DFT results

According to r²SCAN, SrInF5 [C2/c] has a largest phonon frequency in the Brillouin zone of 518 cm-1, a highest longitudinal-optic mode frequency at the Brillouin zone centre of 518 cm-1, a phonon band centre of 252 cm-1, a Debye temperature from the mean phonon frequency of 484 K, a largest phonon band gap of 0 cm-1 and a zero-point vibrational energy (ZPVE) of 46.9 meV atom⁻¹.
According to HSE06 with spin–orbit coupling, positive charge carriers (holes) in CdMgTe<sub>2</sub> [P3m1] has a thermopower at 300 K for a doping level of 1e+18 cm⁻³ of 428 μV K⁻¹, a thermopower at 300 K for a doping level of 1e+19 cm⁻³ of 242 μV K⁻¹, a thermopower at 300 K for a doping level of 1e+20 cm⁻³ of 116 μV K⁻¹ and a thermopower at 300 K for a doping level of 1e+21 cm⁻³ of 32 μV K⁻¹.